Crystal	Space group	System	Functional	Result
24R-SiC	R3m	[0001], [1-100] shear strain component = +3.6%	LDA	⟨d<sub>NN</sub>⟩ 1.870 angstrom; shortest Si nearest-neighbour distance 1.867 angstrom; longest Si–neighbour distance in the first coordination sphere 1.893 angstrom
TeI	-	free-standing 2D crystal, in-plane ε<sub>xx</sub> = ε<sub>yy</sub> = -1.5%	PBEsol	⟨d<sub>NN</sub>⟩ 2.894 angstrom; height difference Δz between the highest and lowest atoms 4.648 angstrom; shortest I nearest-neighbour distance 2.778 angstrom; longest I–neighbour distance in the first coordination sphere 3.466 angstrom
Ga2AlN3	P3m1	+1.5% biaxial strain in the (0001) plane, other dimensions held	PBE	⟨d<sub>NN</sub>⟩ 1.954 angstrom; shortest Ga nearest-neighbour distance 1.975 angstrom; longest Ga–neighbour distance in the first coordination sphere 1.997 angstrom
ordered PbZr<sub>0.5</sub>Ti<sub>0.5</sub>O<sub>3</sub>	P4mm	[110] axis strained by -3%, remaining dimensions unchanged	PBEsol	⟨d<sub>NN</sub>⟩ 2.055 angstrom; shortest Ti nearest-neighbour distance 1.778 angstrom; longest Ti–neighbour distance in the first coordination sphere 1.778 angstrom
In<sub>2</sub>Cu<sub>3</sub>Rh<sub>3</sub>	R-3m	in the Rh<sub>3</sub>Cu<sub>3</sub>Al<sub>2</sub> lattice	PBE	⟨d<sub>NN</sub>⟩ 2.578 angstrom; average distance from the In site to its 14 nearest neighbors 2.781 angstrom
ordered InP<sub>0.25</sub>As<sub>0.5</sub>Sb<sub>0.25</sub>	Amm2	[001], [100] shear strain component = +6.75%	PBEsol	⟨d<sub>NN</sub>⟩ 2.611 angstrom; shortest As nearest-neighbour distance 2.612 angstrom; longest As–neighbour distance in the first coordination sphere 2.691 angstrom
VO<sub>2</sub>(B)	-	[100] axis strained by -3%, remaining dimensions unchanged	PBEsol	⟨d<sub>NN</sub>⟩ 1.793 angstrom; shortest O nearest-neighbour distance 1.692 angstrom; longest O–neighbour distance in the first coordination sphere 2.263 angstrom
ordered W<sub>0.5</sub>Mo<sub>0.5</sub>Se<sub>2</sub>	-	free-standing 2D crystal	PBEsol	⟨d<sub>NN</sub>⟩ 2.518 angstrom; height difference Δz between the highest and lowest atoms 3.338 angstrom; lattice parameter a 3.269 angstrom; b-axis length 5.663 angstrom; average distance from the Se site to its 3 nearest neighbors 2.519 angstrom
Ti<sub>2</sub>BiNaO<sub>6</sub>	C2/m	(100)-plane biaxial strain: +2%, cell clamped out of plane	r2SCAN	⟨d<sub>NN</sub>⟩ 1.956 angstrom; shortest Bi nearest-neighbour distance 2.333 angstrom; longest Bi–neighbour distance in the first coordination sphere 2.388 angstrom
AgSc<sub>2</sub>KS<sub>4</sub>	P2/m	in the KSc<sub>2</sub>AgSe<sub>4</sub> lattice	PBEsol	⟨d<sub>NN</sub>⟩ 2.724 angstrom; first-shell ⟨d⟩ at the S site 2.779 angstrom
BiGe<sub>2</sub>SbS<sub>5</sub>	-	free-standing 2D crystal, in-plane ε<sub>xx</sub> = ε<sub>yy</sub> = +0.75%	r2SCAN	⟨d<sub>NN</sub>⟩ 2.708 angstrom; height difference Δz between the highest and lowest atoms 12.71 angstrom; shortest S nearest-neighbour distance 2.664 angstrom; longest S–neighbour distance in the first coordination sphere 2.983 angstrom
Ag<sub>2</sub>Co<sub>2</sub>MnMg	P2<sub>1</sub>/m	[001] axis strained by -2.25%, remaining dimensions unchanged	PBEsol	⟨d<sub>NN</sub>⟩ 2.451 angstrom; shortest Mg nearest-neighbour distance 2.526 angstrom; longest Mg–neighbour distance in the first coordination sphere 2.737 angstrom
BaSi	Cmcm	(001)-plane biaxial strain: +3%, cell clamped out of plane	PBEsol	⟨d<sub>NN</sub>⟩ 2.955 angstrom; shortest Ba nearest-neighbour distance 3.427 angstrom; longest Ba–neighbour distance in the first coordination sphere 4.291 angstrom
TiCl4	P2/c	on the lattice of ZrCl4	PBE+D3(BJ)	⟨d<sub>NN</sub>⟩ 2.270 angstrom; average distance from the Ti site to its 6 nearest neighbors 2.385 angstrom
Pb8Cd2S5Te5	Cm	+2% uniaxial strain along [100], other dimensions held	PBE	⟨d<sub>NN</sub>⟩ 2.870 angstrom; shortest Cd nearest-neighbour distance 2.616 angstrom; longest Cd–neighbour distance in the first coordination sphere 2.929 angstrom
ordered Ge<sub>0.125</sub>Si<sub>0.875</sub>	Amm2	[001] axis strained by +1%, remaining dimensions unchanged	PBEsol	⟨d<sub>NN</sub>⟩ 2.367 angstrom; shortest Ge nearest-neighbour distance 2.395 angstrom; longest Ge–neighbour distance in the first coordination sphere 2.404 angstrom
Zr<sub>4</sub>HfC<sub>2</sub>O<sub>3</sub>	R-3m	in the HfZr<sub>4</sub>C<sub>2</sub>N<sub>3</sub> lattice	PBE	⟨d<sub>NN</sub>⟩ 2.269 angstrom; average distance from the O site to its 6 nearest neighbors 2.353 angstrom
MoTa<sub>5</sub>C<sub>6</sub>	C2/m	[010], [001] shear strain component = +1.8%	PBEsol	⟨d<sub>NN</sub>⟩ 2.198 angstrom; shortest Mo nearest-neighbour distance 2.197 angstrom; longest Mo–neighbour distance in the first coordination sphere 2.223 angstrom
ordered AlSb<sub>0.75</sub>P<sub>0.25</sub>	P-43m	[111] axis strained by +3%, remaining dimensions unchanged	PBEsol	⟨d<sub>NN</sub>⟩ 2.540 angstrom; shortest Al nearest-neighbour distance 2.458 angstrom; longest Al–neighbour distance in the first coordination sphere 2.697 angstrom
Cd<sub>3</sub>SeTe<sub>2</sub>	Imm2	(010)-plane biaxial strain: +1.5%, cell clamped out of plane	r2SCAN	⟨d<sub>NN</sub>⟩ 2.749 angstrom; shortest Se nearest-neighbour distance 2.685 angstrom; longest Se–neighbour distance in the first coordination sphere 2.730 angstrom
Hf3NiSi4	Pm	on the lattice of Ti3NiSi4	PBEsol	⟨d<sub>NN</sub>⟩ 2.434 angstrom; first-shell ⟨d⟩ at the Hf site 2.682 angstrom
MoSTe	-	sheet, +1% uniaxial strain along a shortest lattice vector	PBE	⟨d<sub>NN</sub>⟩ 2.533 angstrom; height difference Δz between the highest and lowest atoms 3.374 angstrom; shortest Mo nearest-neighbour distance 2.436 angstrom; longest Mo–neighbour distance in the first coordination sphere 2.734 angstrom; in-plane strain perpendicular to the loading direction -0.221 %
ordered W<sub>0.5</sub>Mo<sub>0.5</sub>	Cmme	(001)-plane biaxial strain: +1.5%, cell clamped out of plane	PBEsol	⟨d<sub>NN</sub>⟩ 2.729 angstrom; shortest W nearest-neighbour distance 2.733 angstrom; longest W–neighbour distance in the first coordination sphere 2.760 angstrom
TiSSe	-	free-standing 2D crystal	PBEsol	⟨d<sub>NN</sub>⟩ 2.436 angstrom; height difference Δz between the highest and lowest atoms 3.156 angstrom; lattice parameter a 3.406 angstrom; b-axis length 5.915 angstrom; average distance from the Ti site to its 6 nearest neighbors 2.470 angstrom
Zn<sub>2</sub>MgTe<sub>3</sub>	P3m1	(11-20)-plane biaxial strain: +1.6%, cell clamped out of plane	r2SCAN	⟨d<sub>NN</sub>⟩ 2.699 angstrom; shortest Mg nearest-neighbour distance 2.767 angstrom; longest Mg–neighbour distance in the first coordination sphere 2.844 angstrom
HgCl	I4/mmm	(100)-plane biaxial strain: +2%, cell clamped out of plane	r2SCAN+D3(BJ)	⟨d<sub>NN</sub>⟩ 2.466 angstrom; shortest Hg nearest-neighbour distance 2.466 angstrom; longest Hg–neighbour distance in the first coordination sphere 2.587 angstrom
Cd7Ge	P4/mmm	on the lattice of Cd7Sn	r2SCAN	⟨d<sub>NN</sub>⟩ 3.164 angstrom; average distance from the Ge site to its 12 nearest neighbors 3.164 angstrom
MoTiS<sub>4</sub>	P-6m2	in the ZrMoS<sub>4</sub> lattice	PBE+D3(BJ)	⟨d<sub>NN</sub>⟩ 2.444 angstrom; average distance from the Ti site to its 6 nearest neighbors 2.441 angstrom
ordered GaTe<sub>0.375</sub>Se<sub>0.375</sub>S<sub>0.25</sub>	Pm	[100], [010] shear strain component = +6.75%	PBE+D3(BJ)	⟨d<sub>NN</sub>⟩ 2.462 angstrom; shortest Se nearest-neighbour distance 2.470 angstrom; longest Se–neighbour distance in the first coordination sphere 2.540 angstrom
HfSn2SiO8	Cmmm	+3% biaxial strain in the (001) plane, other dimensions held	PBEsol	⟨d<sub>NN</sub>⟩ 1.949 angstrom; shortest Sn nearest-neighbour distance 2.072 angstrom; longest Sn–neighbour distance in the first coordination sphere 2.154 angstrom
ordered Mg<sub>0.5</sub>Cd<sub>0.5</sub>I<sub>1.25</sub>Cl<sub>0.75</sub>	-	free-standing 2D crystal, in-plane ε<sub>xx</sub> = ε<sub>yy</sub> = +2%	PBEsol	⟨d<sub>NN</sub>⟩ 2.750 angstrom; height difference Δz between the highest and lowest atoms 3.479 angstrom; shortest Cd nearest-neighbour distance 2.779 angstrom; longest Cd–neighbour distance in the first coordination sphere 2.934 angstrom
VWSi4	C2/m	+3% uniaxial strain along [010], other dimensions held	r2SCAN	⟨d<sub>NN</sub>⟩ 2.575 angstrom; shortest W nearest-neighbour distance 2.619 angstrom; longest W–neighbour distance in the first coordination sphere 2.637 angstrom